Calculated properties

Ge on Ga's site with added H near the interface of Al2O3 on cation-terminated In0.5Ga0.5As(001), 3.6 Å into the In0.5Ga0.5As from interface 1, the upper cation-terminated (001) face of In0.5Ga0.5As against Al2O3 | HSE (remark: one site in one model; the passivant doesn't stay bonded at the defect; includes a wider rearrangement of the stack; not checked against measurements) | energy change upon passivation, with atoms supplied by or released as H2 molecules and the Fermi energy at the center of the In0.5Ga0.5As bandgap (negative when exothermic): 0.64 eV
P on Si's site with added H near the interface of nitrided SiO2 on the polar faces of 4H-SiC, 3.3 Å into the 4H-SiC from interface 1, the Si face, (0001), of 4H-SiC against nitrided SiO2 | HISS (remark: one site in one model; not checked against measurements) | passivation energy E_pass vs. H2 molecules at EF = Ev + Eg/2 of 4H-SiC (exothermic if negative): 1.63 eV
substitutional P on the Si site with added H near the SiO2/Si(001) interface, 7.8 Å into the Si from interface 1 | HISS (remark: one site in one model; the passivant doesn't stay bonded at the defect; not checked against measurements) | defect passivation energy with chemical potentials set by H2 molecules (Fermi energy at Si midgap, negative if exothermic): 1.36 eV
N on Ge's site with added H near the interface of GeO2 on Ge(001), 4.0 Å into the Ge from interface 1 | r²SCAN (remark: one site in one model; not checked against measurements) | defect passivation energy with chemical potentials set by H2 molecules (Fermi energy at Ge midgap, negative if exothermic): -0.57 eV
an N dangling bond (backed by three Ga) with added H near the interface of HfO2 on GaN(0001), 1.3 Å into the GaN from interface 2, the N face, (000-1), of GaN against HfO2 | HSE (remark: one site in one model; a lower structure may be missing; not checked against measurements) | energy change upon passivation, with atoms supplied by or released as H2 molecules and the Fermi energy at the center of the GaN bandgap (negative when exothermic): -1.87 eV
carbon substituting for oxygen together with added hydrogen near the amorphous Al2O3/amorphous InGaZn4O7 interface, 1.9 Å into the amorphous InGaZn4O7 from interface 1 | HSE (remark: one site in one model; includes a wider rearrangement of the stack; an unsure charge correction; the passivant doesn't stay bonded at the defect; not checked against measurements) | passivation reaction energy referenced to H2 molecules, with the Fermi level at mid-gap of amorphous InGaZn4O7 (negative = exothermic): -1.39 eV
SiO2 on biaxially strained Si0.75Ge0.25(001) (in-plane lattice constant of Si), Si dangling bond (backed by two Si and one Ge, a model of the Pb1 centre) with added H near the interface, 1.0 Å into the Si0.75Ge0.25 from interface 1 | HISS (remark: one site in one model; a lower structure may be missing; the same calculation in HSE06 missed its lab check) | energy change upon passivation, with atoms supplied by or released as H2 molecules and the Fermi energy at the center of the Si0.75Ge0.25 bandgap (negative when exothermic): -1.13 eV
H-decorated V_O near the interface between SiO2 and the polar GaN surfaces, 1.4 Å into the amorphous SiO2 from interface 2, the N face, (000-1), of GaN against SiO2 | HSE (remark: one site in one model; includes a wider rearrangement of the stack; the passivant doesn't stay bonded at the defect; a nearby site is lower; a lower state of another sort isn't counted; not checked against measurements) | energy change upon passivation, with atoms supplied by or released as H2 molecules and the Fermi energy at the center of the GaN bandgap (negative when exothermic): 0.16 eV
N on O's site with added H near the interface of amorphous Al2O3 on amorphous InGaZnO4, 2.5 Å into the amorphous InGaZnO4 from interface 1 | HSE (remark: one site in one model; includes a wider rearrangement of the stack; the passivant doesn't stay bonded at the defect; an unsure charge correction; not checked against measurements) | passivation reaction energy referenced to H2 molecules, with the Fermi level at mid-gap of amorphous InGaZnO4 (negative = exothermic): -1.75 eV
Si DB (back bonds: 2 Si, 1 O) + H near the HfSiO4/Si(001) interface, 0.7 Å into the Si from interface 1, the upper (001) face of Si against HfSiO4 | HSE (remark: one site in one model; a lower structure may be missing; this method missed its lab check) | defect passivation energy with chemical potentials set by H2 molecules (Fermi energy at Si midgap, negative if exothermic): -1.28 eV